First-principles data

Within optB88-vdW//r2SCAN+rVV10, the reaction HfCp(NMe2)3 → C11H22HfN3* + H* (by C-H scission; HfCp(NMe2)3 = (cyclopentadienyl)tris(dimethylamido)hafnium) at a full inhibitor layer of pyrrole (bound by pyrrole → C4H4N* + ½ H2; 4.7 per nm²), less one molecule per cell, on clean W(110) (in-plane cell area 1.48 nm²) (remark: not checked against measurements) is found to have an apparent barrier (transition state vs. separated reactants) of -0.32 eV, a ΔE‡ (from the adsorbed state) of 1.00 eV and a change in transition-state energy due to the inhibitor (inhibited − uninhibited, most favorable site on each) of 2.20 eV.
an O vacancy in amorphous In-Zn oxide (In:Zn = 1:5) was studied in DFT-r2SCAN (remark: a learned potential made the glass; not checked against measurements; the RPA puts such levels lower in energy; some of its traps are shallow in r2SCAN, and may ionise in a larger cell), where its σ of ε(+2/0) over sites equals 0.32 eV, its standard deviation over sites of the transition level ε(+2/0), including any exothermic hop at each charge equals 0.29 eV and its σ_sites of the +2/0 transition level, both charges at a single site equals 0.27 eV.
Within HSE06+D3(BJ)//r2SCAN+rVV10, a 2-atom Bi cluster on bare monoclinic HfO2(-111) (lowest form found, unreacted with the surface) (remark: the same calculation in r2SCAN+rVV10 missed its lab check) is found to have an energy released per atom when isolated adatoms aggregate into the cluster (positive if exothermic) of 0.86 eV, an E_(N−1) + E1 − EN (adsorbed clusters and isolated adatom) of 1.71 eV and an average energy per atom needed to remove all atoms of the cluster from the surface to vacuum as free atoms of 2.03 eV.
The etch step Cl2(g) → Cl (held as an anion, near the surface but with no covalent bond to it) + Cl (on the site's own Si and its neighbour Si), with the surface's Si-Si (the named bond) parted (the first reaction of Cl2 near the Si-Si dimer bond of (*Ge)2(*SiCl)SiCl; Ge in place of two of the site's Si neighbours) on dimer-reconstructed Si(100)-(2×1) surface with each dimer atom capped by one Cl (1.18 nm² slab cell) was studied in transition-state theory on r2SCAN+rVV10 (remark: this method missed its lab check on barriers; another bond may react more easily), where its log10 of the rate in s⁻¹ at which a free site reacts over the barrier with the gas at 1 Torr, 25 °C equals -6.0, its log10 of the rate in s⁻¹ at which a free site reacts over the barrier with the gas at 1 Torr, 250 °C equals -2.4, its log10 of the rate in s⁻¹ at which a free site reacts over the barrier with the gas at 1 Torr, 600 °C equals -0.3, its log10 k (k in s⁻¹) at 25 °C, starting from the adsorbed state equals 0.9 and its log10 k (k in s⁻¹) at 250 °C, starting from the adsorbed state equals 5.5.
The reaction [C4H7O2]* + Mo(CO)6 → [C4H7O2]Mo(CO)5* + CO at a full inhibitor layer of butanoic acid (bound by nPrCOOH + OH* → C4H7O2* + H2O; 3.4 per nm²) on non-crystalline SiO2 with 4.1 surface OH groups per square nanometer (in-plane cell area 1.45 nm²) was studied in r2SCAN+rVV10 (remark: not checked against measurements; an unconfirmed saddle; one patch of a glass that a learned potential made; the slab has a lower form), where its apparent barrier (transition state vs. separated reactants) equals 0.43 eV and its ΔE‡ (from the adsorbed state) equals 0.98 eV.
the gas-phase ion-pair formation e⁻ + WCp2H2 → WCp2H⁺ + H⁻ + e⁻ was studied in ωB97M-V//ωB97X-D3(BJ) (remark: not checked against measurements), where its thermochemical threshold at 0 K equals 8.17 eV.
wurtzite Al0.67Sc0.33N with In on 2.08% of the cation sites (stress-free, one quasi-random Al31Sc16InN48 cell, uniform polarization reversal through the layered hexagonal structure) was studied in DFT-r2SCAN (remark: not checked against measurements), where its ferroelectric switching energy barrier equals 95.1 meV per formula unit, its energy of the switched state referenced to the as-built state, dopants staying on the same sites equals 5.2 meV per formula unit and its Ps = ΔP/2 along the c axis equals 111.5 μC/cm².
a system of two uncharged Au atoms in free space (lowest state found, φ defined by V(r) = (Z_1Z_2e²/4πε_0r)φ(r)) was studied in scalar-relativistic r2SCAN (remark: not checked against measurements), where its screening function Φ(R = 0.45 Å) equals 0.0408, its screening function Φ(R = 0.5 Å) equals 0.0315, its screening function Φ(R = 0.6 Å) equals 0.0196, its screening function Φ(R = 0.7 Å) equals 0.0128, its screening function Φ(R = 0.8 Å) equals 0.00854 and its screening function Φ(R = 0.9 Å) equals 0.00580.